Calculated properties

Compound; System; experiment; Functional; Calculated band-gap energy [eV]
TiGa3; (100) film, about 8 Å thick; -; LDA; 0.0
β-InGaO3; -; band gap = 3.3 eV (β-Ga2O3 type, approximate); HSE06@PBE; 3.4